Relaxed structures from a DFT study of Si on P's site at the In core of the 30° Shockley partial in InP (F-43m)

They can include metastable forms and reference structures, such as a clean host or a free molecule. Learned potentials proposed many of the starting structures, and made any amorphous part.

The defect in the dipole's cell (In288P287Si, net moment 1 μB), relaxed in r2SCAN:
576
Lattice="22.3452 -20.4671 0.9988 21.172 20.4671 -0.9253 0 0 16.707" pbc="T T T"
P 13.011 9.777 -0.398
P 27.511 9.779 -0.255
In 15.433 10.636 -0.276
In 29.907 10.643 -0.34
P 15.465 13.198 -0.257
P 17.895 6.387 -0.227
P 25.14 6.374 -0.193
In 20.313 7.228 -0.19
In 27.543 7.225 -0.249
P 20.284 9.783 -0.207
In 22.696 10.629 -0.202
P 22.7 13.185 -0.164
In 17.888 14.043 -0.175
In 25.104 14.037 -0.198
In 25.213 3.818 -0.128
P 17.973 16.602 -0.08
P 25.132 16.592 -0.115
In 20.392 17.469 -0.058
In 15.861 0.441 0.035
In 22.94 0.412 0.028
P 13.523 -0.481 0.14
In 27.976 -2.987 0.247
In 13.549 -3.035 0.293
P 32.97 -3.745 0.399
In 11.177 -6.567 0.484
In 32.958 -6.325 0.479
P 11.227 -4.052 0.494
P 8.738 -7.283 0.62
In 6.348 -3.006 0.739
In 35.412 -2.943 0.837
P 6.394 -0.443 0.873
In 4.06 0.47 0.993
P 42.949 -0.437 1.092
In 40.551 0.425 1.153
P 4.409 3.004 1.245
P 35.614 -0.398 1.258
In 6.861 3.836 1.304
P 6.923 6.391 1.42
In 35.924 3.894 1.519
P 9.977 -0.638 1.632
P 35.969 6.443 1.558
In 9.362 7.209 1.617
P 11.894 2.92 1.718
P 33.522 3.124 1.692
In 31.144 7.286 1.707
P 31.131 9.832 1.732
In 11.799 10.671 1.666
In 14.305 3.823 1.846
P 14.248 6.377 1.767
P 28.758 6.395 1.834
P 16.655 9.787 1.822
In 26.309 10.629 1.841
In 28.816 3.838 1.905
P 21.524 6.376 1.905
In 16.67 7.23 1.852
In 23.935 7.223 1.897
P 23.904 9.779 1.883
In 19.074 10.634 1.88
P 19.093 13.192 1.916
P 26.306 13.184 1.875
In 21.506 14.045 1.933
P 31.262 -0.456 1.995
P 19.184 2.974 1.955
P 26.423 2.971 1.965
In 21.596 3.821 1.973
P 21.571 16.603 2.026
In 23.979 17.47 1.999
P 24.171 -0.442 2.117
In 12.246 0.41 2.144
In 19.35 0.426 2.137
In 26.57 0.415 2.085
In 21.936 -16.619 2.246
P 16.949 -0.429 2.186
P 19.527 -17.483 2.293
P 22.006 -14.061 2.333
In 24.423 -13.209 2.34
In 21.995 -6.393 2.34
P 21.919 -3.838 2.267
In 17.102 -2.982 2.299
In 24.331 -2.995 2.278
In 33.509 0.653 2.323
In 17.202 -13.19 2.396
P 24.446 -10.651 2.371
P 17.202 -10.637 2.426
In 19.611 -9.793 2.375
In 26.869 -9.805 2.416
P 19.583 -7.238 2.358
P 26.857 -7.247 2.385
In 14.753 -6.404 2.447
P 14.708 -3.848 2.408
P 29.227 -3.838 2.363
In 31.652 -2.964 2.41
In 29.283 -6.397 2.457
In 9.964 -3.103 2.477
P 31.729 -10.684 2.561
In 12.375 -9.818 2.566
P 12.357 -7.268 2.609
P 34.165 -7.223 2.603
In 7.533 -6.437 2.717
In 36.598 -6.401 2.823
P 7.562 -3.885 2.776
In 7.826 0.432 2.803
P 36.66 -3.839 2.914
In 39.105 -3.013 3.011
P 2.97 -0.437 3.098
P 39.365 -0.46 3.229
In 0.579 0.436 3.154
In 36.975 0.373 3.331
P 8.137 2.93 3.376
P 37.098 2.958 3.565
In 10.594 3.727 3.745
P 10.586 6.309 3.728
In 34.773 7.272 3.664
In 32.375 3.983 3.81
P 32.346 6.512 3.798
In 13.003 7.212 3.835
P 13.008 9.784 3.775
In 29.926 10.656 3.834
In 27.552 7.243 3.923
P 27.523 9.797 3.921
In 15.432 10.636 3.901
P 15.457 13.199 3.925
P 15.529 2.965 3.97
P 30.033 2.968 3.971
In 17.954 3.817 4.028
In 25.216 3.824 4.046
P 17.889 6.373 3.951
P 25.151 6.38 3.983
In 20.307 7.223 3.987
P 20.287 9.78 3.968
In 22.7 10.634 3.974
P 22.716 13.193 4.01
In 17.881 14.04 4.007
In 25.124 14.053 3.977
In 30.121 0.387 4.123
P 22.815 2.971 4.069
P 17.947 16.599 4.106
P 25.195 16.615 4.057
In 20.366 17.463 4.122
P 27.732 -0.454 4.207
P 20.584 -0.437 4.213
In 15.663 0.422 4.237
In 22.98 0.419 4.199
P 23.13 -17.474 4.332
In 25.552 -16.61 4.338
In 20.715 -2.989 4.349
In 18.318 -16.627 4.391
P 25.63 -14.054 4.433
In 20.799 -13.207 4.427
P 23.208 -7.243 4.436
In 18.379 -6.395 4.449
P 18.314 -3.841 4.381
P 25.559 -3.847 4.381
In 27.981 -3 4.425
P 13.222 -0.437 4.369
P 18.39 -14.064 4.47
In 28.056 -13.206 4.5
P 20.814 -10.648 4.461
P 28.093 -10.645 4.517
In 16.002 -9.798 4.525
In 23.23 -9.8 4.456
P 15.975 -7.247 4.518
In 25.63 -6.403 4.463
In 13.476 -2.987 4.475
P 13.602 -10.653 4.622
In 30.523 -9.795 4.63
P 30.534 -7.222 4.569
P 32.989 -3.734 4.551
In 11.114 -6.359 4.671
In 32.957 -6.319 4.663
P 11.058 -3.768 4.688
P 8.733 -7.258 4.797
In 6.437 -2.998 4.905
In 35.455 -2.983 5.017
P 6.737 -0.439 4.995
In 4.291 0.43 5.133
In 33.589 0.647 5.137
P 42.881 -0.443 5.287
In 40.491 0.427 5.362
P 4.446 2.983 5.409
P 35.836 -0.475 5.468
In 6.885 3.819 5.461
P 6.934 6.38 5.583
In 35.955 3.899 5.669
P 35.979 6.446 5.738
In 9.367 7.209 5.786
In 11.798 10.673 5.842
P 11.842 2.884 5.924
P 33.569 3.099 5.867
P 14.234 6.352 5.943
In 31.14 7.293 5.905
P 31.129 9.837 5.915
In 14.275 3.79 6.032
In 28.813 3.837 6.035
P 28.756 6.395 6.005
In 16.658 7.216 6.026
P 16.651 9.775 5.995
In 26.307 10.625 6.017
P 19.19 2.975 6.129
P 26.421 2.97 6.139
In 21.6 3.822 6.147
P 21.525 6.377 6.081
In 23.935 7.223 6.069
P 23.901 9.778 6.06
In 19.071 10.625 6.053
P 19.098 13.184 6.087
P 26.298 13.178 6.058
In 21.51 14.043 6.104
P 31.471 -0.383 6.2
P 21.583 16.602 6.185
In 23.989 17.479 6.153
P 16.969 -0.438 6.283
P 24.159 -0.443 6.311
In 19.363 0.425 6.272
In 26.554 0.415 6.288
In 21.924 -16.614 6.425
P 21.921 -3.838 6.45
P 19.514 -17.481 6.469
P 22.002 -14.057 6.51
In 24.417 -13.197 6.518
P 24.448 -10.64 6.547
P 19.582 -7.236 6.542
In 21.995 -6.393 6.521
P 14.708 -3.857 6.535
P 29.258 -3.815 6.532
In 17.101 -2.989 6.456
In 24.334 -2.996 6.454
In 17.21 -13.186 6.571
P 17.204 -10.634 6.61
In 19.614 -9.791 6.555
In 26.873 -9.795 6.597
P 26.868 -7.235 6.563
In 14.758 -6.411 6.605
In 29.296 -6.379 6.641
In 31.685 -2.917 6.574
In 12.104 0.402 6.564
P 31.73 -10.685 6.737
In 12.374 -9.822 6.701
P 12.359 -7.275 6.698
P 34.161 -7.22 6.782
In 7.527 -6.451 6.905
In 9.928 -3.102 6.917
In 36.596 -6.409 7.015
P 7.529 -3.904 6.997
P 36.651 -3.848 7.122
In 39.088 -3.001 7.203
P 3.006 -0.426 7.187
In 7.681 0.447 7.229
In 0.609 0.437 7.273
P 39.313 -0.444 7.456
In 36.926 0.456 7.577
P 8.091 2.965 7.578
P 9.932 -0.629 7.742
P 37.103 3.009 7.752
In 34.764 7.289 7.834
In 10.562 3.744 7.941
P 10.576 6.319 7.906
P 13.012 9.773 7.941
In 32.368 3.9 7.956
P 32.359 6.453 7.969
In 13 7.207 8.007
In 29.907 10.642 8.013
P 15.556 2.973 8.143
P 30.001 3.013 8.139
P 17.894 6.388 8.128
In 27.543 7.224 8.099
P 20.283 9.783 8.147
P 27.511 9.779 8.098
In 15.434 10.629 8.076
P 15.47 13.189 8.102
In 30.197 0.471 8.237
P 22.809 2.967 8.247
In 17.968 3.837 8.2
In 25.213 3.82 8.221
P 25.14 6.375 8.16
In 20.312 7.228 8.163
In 22.695 10.63 8.152
P 22.699 13.186 8.19
In 17.891 14.039 8.177
In 25.104 14.037 8.155
P 25.133 16.592 8.238
P 17.984 16.597 8.262
In 20.4 17.467 8.289
P 20.536 -0.432 8.396
P 27.807 -0.436 8.363
In 15.86 0.441 8.389
In 22.942 0.413 8.382
P 23.141 -17.474 8.497
In 25.563 -16.612 8.497
In 20.702 -2.985 8.526
P 13.522 -0.481 8.494
In 18.337 -16.616 8.576
P 18.395 -14.057 8.65
P 25.634 -14.056 8.598
In 20.804 -13.203 8.607
P 20.82 -10.645 8.638
In 23.235 -9.796 8.635
P 23.217 -7.239 8.612
In 18.365 -6.389 8.628
In 25.638 -6.394 8.641
P 18.294 -3.833 8.56
P 25.571 -3.837 8.551
In 13.549 -3.035 8.647
In 27.994 -2.99 8.594
In 28.063 -13.219 8.668
P 28.094 -10.655 8.692
In 15.987 -9.792 8.702
P 15.956 -7.236 8.699
P 30.532 -7.226 8.75
P 32.96 -3.738 8.713
P 13.575 -10.624 8.798
In 30.522 -9.798 8.809
In 11.176 -6.567 8.838
P 11.227 -4.052 8.848
In 32.957 -6.322 8.851
P 8.737 -7.283 8.974
In 6.348 -3.006 9.092
In 35.406 -2.978 9.209
P 6.394 -0.443 9.226
In 4.06 0.469 9.346
P 42.964 -0.44 9.45
In 40.57 0.425 9.517
P 35.653 -0.422 9.627
P 4.408 3.003 9.597
In 6.86 3.833 9.657
P 6.921 6.387 9.774
In 35.957 3.908 9.862
P 35.973 6.452 9.907
P 9.976 -0.638 9.985
In 9.36 7.205 9.97
In 11.802 10.658 10.01
P 11.893 2.92 10.071
P 33.545 3.145 10.072
P 14.245 6.379 10.118
In 31.142 7.29 10.057
P 31.13 9.834 10.085
In 14.304 3.824 10.198
In 28.809 3.84 10.241
P 28.758 6.396 10.184
In 16.668 7.23 10.206
In 23.933 7.225 10.249
P 16.652 9.787 10.178
P 23.902 9.781 10.237
In 19.071 10.634 10.234
In 26.308 10.629 10.193
P 26.305 13.185 10.229
P 19.182 2.975 10.309
P 26.42 2.969 10.314
In 21.595 3.822 10.325
P 21.523 6.377 10.259
P 19.092 13.192 10.272
In 21.505 14.044 10.288
P 31.285 -0.445 10.382
In 26.578 0.413 10.433
P 21.571 16.602 10.379
In 23.98 17.469 10.353
P 16.947 -0.428 10.539
P 24.177 -0.443 10.467
In 12.245 0.41 10.497
In 19.348 0.426 10.489
In 33.531 0.66 10.513
P 19.536 -17.482 10.645
In 21.943 -16.617 10.599
P 21.928 -3.836 10.617
In 24.343 -2.996 10.627
P 22.008 -14.059 10.687
In 17.209 -13.185 10.747
In 24.424 -13.208 10.693
P 24.447 -10.649 10.724
In 19.614 -9.79 10.728
P 19.585 -7.236 10.711
P 26.862 -7.243 10.739
In 21.998 -6.391 10.693
P 29.237 -3.826 10.697
In 17.102 -2.981 10.653
P 17.204 -10.633 10.778
In 26.869 -9.802 10.771
In 14.753 -6.404 10.801
In 29.29 -6.387 10.825
P 14.708 -3.848 10.762
In 9.963 -3.102 10.831
In 31.685 -2.973 10.796
P 31.728 -10.692 10.916
In 12.374 -9.817 10.919
P 12.357 -7.268 10.963
P 34.167 -7.252 10.952
In 7.532 -6.435 11.07
P 7.561 -3.885 11.13
In 36.589 -6.402 11.176
In 7.825 0.43 11.156
P 36.688 -3.842 11.269
In 39.118 -3.022 11.353
P 2.976 -0.439 11.454
In 0.586 0.434 11.512
P 39.37 -0.464 11.585
In 36.999 0.41 11.683
P 8.136 2.929 11.73
P 37.117 2.982 11.916
In 34.776 7.274 12.016
In 10.594 3.726 12.098
P 10.585 6.307 12.082
P 13.006 9.779 12.128
In 32.343 3.994 12.163
P 32.345 6.517 12.15
In 13.003 7.211 12.189
In 29.923 10.659 12.185
P 15.527 2.968 12.324
P 30.01 2.986 12.325
P 17.887 6.374 12.306
P 25.148 6.381 12.334
In 20.305 7.224 12.342
In 27.549 7.243 12.274
P 20.285 9.781 12.323
P 27.522 9.798 12.273
In 15.426 10.64 12.256
In 22.698 10.634 12.329
P 15.452 13.202 12.28
In 25.123 14.052 12.331
P 22.812 2.97 12.42
In 17.953 3.818 12.382
In 25.212 3.824 12.395
P 22.715 13.193 12.365
In 17.875 14.042 12.361
P 25.193 16.614 12.413
In 22.977 0.417 12.546
In 30.104 0.417 12.486
P 17.949 16.601 12.46
In 20.367 17.46 12.476
P 27.732 -0.458 12.557
P 20.582 -0.438 12.563
In 15.662 0.424 12.59
P 23.131 -17.475 12.687
In 18.342 -16.616 12.745
In 25.551 -16.614 12.693
P 18.317 -3.841 12.734
P 25.565 -3.845 12.733
In 20.72 -2.99 12.701
P 13.222 -0.436 12.722
P 18.394 -14.056 12.824
P 25.625 -14.059 12.786
In 20.804 -13.203 12.781
P 20.815 -10.645 12.815
In 23.231 -9.798 12.809
P 23.209 -7.241 12.789
In 18.379 -6.394 12.802
In 25.632 -6.402 12.816
In 13.476 -2.986 12.829
In 27.995 -3.009 12.773
In 28.05 -13.215 12.854
P 28.084 -10.658 12.87
In 16.003 -9.797 12.878
P 15.975 -7.247 12.872
P 30.534 -7.247 12.921
Si 32.992 -3.737 12.902
P 13.601 -10.653 12.974
In 30.511 -9.804 12.983
In 11.114 -6.358 13.024
In 32.959 -6.304 13.012
P 11.058 -3.767 13.042
P 8.732 -7.255 13.15
In 6.435 -2.999 13.26
In 35.419 -2.996 13.363
P 6.739 -0.44 13.35
In 4.293 0.428 13.489
P 42.881 -0.445 13.641
In 40.494 0.428 13.718
In 33.55 0.642 13.685
P 35.813 -0.452 13.779
P 4.446 2.982 13.764
In 6.885 3.817 13.816
P 6.933 6.377 13.937
In 35.966 3.903 14.022
P 35.976 6.449 14.092
In 9.365 7.206 14.14
P 33.562 3.121 14.207
In 11.801 10.665 14.203
P 11.842 2.885 14.279
P 14.231 6.356 14.3
In 31.134 7.301 14.257
P 16.648 9.778 14.35
P 31.127 9.843 14.266
In 14.275 3.794 14.387
In 28.795 3.846 14.399
P 21.526 6.376 14.434
P 28.751 6.402 14.358
In 16.656 7.218 14.381
In 23.935 7.222 14.423
P 23.901 9.777 14.413
In 19.068 10.628 14.408
In 26.307 10.624 14.371
P 19.094 13.187 14.442
P 26.298 13.177 14.412
P 19.19 2.974 14.482
P 26.409 2.969 14.489
In 21.601 3.821 14.5
In 21.507 14.044 14.459
P 21.578 16.603 14.544
In 23.985 17.478 14.51
P 16.969 -0.438 14.636
P 31.408 -0.397 14.564
In 19.364 0.425 14.624
In 26.538 0.413 14.633
P 24.148 -0.447 14.659
P 19.517 -17.48 14.827
In 21.927 -16.614 14.781
P 21.923 -3.84 14.803
In 17.102 -2.989 14.808
In 24.338 -2.999 14.806
P 22.001 -14.057 14.865
In 17.21 -13.186 14.926
In 24.416 -13.198 14.872
P 24.446 -10.642 14.901
In 19.613 -9.791 14.909
In 26.87 -9.796 14.949
P 19.581 -7.237 14.896
P 26.867 -7.237 14.916
In 21.995 -6.395 14.874
P 14.709 -3.857 14.888
P 29.231 -3.813 14.907
In 31.679 -2.962 14.92
In 12.104 0.403 14.918
P 17.203 -10.633 14.964
In 14.758 -6.411 14.958
In 29.297 -6.378 14.979
P 31.731 -10.691 15.089
In 12.374 -9.822 15.055
P 12.36 -7.275 15.051
P 34.163 -7.244 15.134
In 7.526 -6.451 15.259
In 9.927 -3.101 15.271
In 36.581 -6.392 15.364
P 7.529 -3.904 15.351
P 36.661 -3.827 15.468
P 3.004 -0.427 15.542
In 39.089 -3 15.559
In 0.608 0.436 15.628
In 7.682 0.447 15.584
P 39.285 -0.438 15.795
In 36.896 0.474 15.93
P 8.092 2.965 15.933
P 9.933 -0.629 16.096
P 37.096 3.022 16.112
In 34.762 7.286 16.195
In 10.562 3.745 16.296
In 32.35 3.907 16.32
P 10.577 6.321 16.262
P 32.353 6.459 16.314
In 13 7.211 16.369
P 15.557 2.973 16.497
P 29.984 3.018 16.495
In 30.154 0.474 16.603
P 22.809 2.966 16.602
In 17.969 3.836 16.553
P 20.535 -0.434 16.749
P 27.772 -0.436 16.711
P 23.14 -17.475 16.853
In 18.333 -16.613 16.931
In 25.563 -16.613 16.851
P 18.293 -3.834 16.913
P 25.558 -3.84 16.916
In 20.701 -2.986 16.878
P 18.393 -14.055 17.005
P 25.633 -14.057 16.952
In 20.802 -13.203 16.962
In 28.063 -13.219 17.02
P 28.094 -10.655 17.043
P 20.818 -10.646 16.993
In 23.233 -9.797 16.989
P 23.214 -7.241 16.966
In 18.364 -6.39 16.981
In 25.635 -6.397 16.99
In 15.986 -9.793 17.057
P 15.955 -7.237 17.053
P 30.532 -7.227 17.096
P 13.574 -10.626 17.152
In 30.522 -9.798 17.155
